Simulation summary

Compound & System & Functional & Remark & Result \\
\hline
hydroxylated rutile SnO2(110), with 4.7 terminal OH and 4.7 bridging OH per nm² & reaction O-H* + SnH4 → O-SnH3* + H2 (first ligand exchange), 1.29 nm² cell & ωB97M-V//r2SCAN+rVV10 & r2SCAN+rVV10 missed its lab check on barriers; sensitive to the slab's thickness & activation barrier relative to the adsorbed state 1.23 eV; apparent barrier referenced to separated reactants 0.90 eV; backward barrier from the adsorbed products 1.15 eV; effective energy barrier including the desorption step (largest climb from any state to any later state) 1.23 eV \\
otherwise H-covered Si(110) & reaction Ge2H5* + H* → GeH2* + GeH4(g) (elimination from an adsorbed fragment; the group's GeH3 leaves with the other site's H, and its Ge atom bonds to that site) at two bonded surface atoms (Ge-Ge2H5 and Ge-H), 1.25 nm² cell & HSE06-D3(BJ)//r2SCAN+rVV10 with a CCSD(T) cluster correction & not checked against measurements; the saddle may be that of another motion & forward barrier, largest rise from a minimum to a saddle point 2.52 eV; barrier of the reverse reaction (largest minimum-to-saddle energy rise) 0.89 eV \\
bare AlN(10-10) facet & reaction TiCl4 → TiCl3* + Cl* (dissociative adsorption), cell cross-section 0.93 nm² parallel to the surface & r2SCAN+rVV10 & this method missed its lab check on barriers; other bonds change too; the saddle covers only part of the step & reaction barrier referenced to the starting point of the path 1.33 eV; apparent barrier referenced to separated reactants -3.42 eV; reverse barrier height Eb,rev 0.69 eV \\
Si(100)-(2×1), with one H on each dimer atom & etch step (*Si)Si(OH)3 + H2O(g) + H2O(g) → *SiH + H2O(g) + Si(OH)4(g) (H2O breaking the last Si-Si back bond, with a second H2O as the proton's relay; once the site has reacted with 2 H2O), 1.18 nm² cell & rev-vdW-DF2//r2SCAN+rVV10 & r2SCAN+rVV10 missed its lab check on barriers; a higher saddle may lie on the way; the saddle may be that of another motion & activation barrier relative to the adsorbed state 1.22 eV; energy of the TS referenced to the separated reactants 0.24 eV; backward barrier from the adsorbed product state 1.93 eV \\
SiO2(101) surface (α-cristobalite) bearing 4.9 OH/nm² as single silanols & reaction O-H* + Ni(EtCp)2 → O-Ni(EtCp)* + EtCpH (first ligand exchange), cell cross-section 1.63 nm² parallel to the surface & RPBE//r2SCAN+rVV10 & r2SCAN+rVV10 missed its lab check on barriers; a higher saddle may lie on the way & activation barrier relative to the adsorbed state 1.37 eV; apparent barrier referenced to separated reactants 1.72 eV; backward barrier from the adsorbed products 0.46 eV; effective energy barrier including the desorption step (largest climb from any state to any later state) 1.72 eV \\
otherwise H-covered Ge(001)-2×1, with one Ga atom as the first atom's partner in its dimer & reaction Cl* + H* → HCl(g) (recombinative desorption) at neighbouring atoms of two dimers in one row (Ge-Cl and Ge-H), no H on Ga, 2.56 nm² cell & r2SCAN+rVV10 & this method missed its lab check on barriers; no saddle was found & E_act 2.19 eV \\
slab of Ge(110) whose top-layer atoms are each capped with one H & etch step (*Ge)(*GeH)GeCl2 → the surface without it + GeCl2(g) (GeCl2 leaving; once the site has reacted with 1 HCl), computational cell spanning 1.36 nm² in the surface plane & r2SCAN+rVV10 & this method missed its lab check on barriers & forward barrier height ΔE‡ 1.15 eV; backward barrier from the surface-bound products 0.75 eV \\
hydroxylated α-Al2O3(0001), with 15.3 bridging OH per nm² & reaction O-H* + Ge2H6 → O-GeH3* + GeH4 (first ligand exchange; GeH3 = germyl), 1.37 nm² cell & rev-vdW-DF2//r2SCAN+rVV10 & r2SCAN+rVV10 missed its lab check on barriers & energy barrier relative to the adsorbed reactants 1.75 eV; E(TS) − E(separated reactants) 1.39 eV; backward activation energy from the adsorbed product complex 1.43 eV; overall Ea (max. rise from any state to a later state, incl. desorption) 1.75 eV \\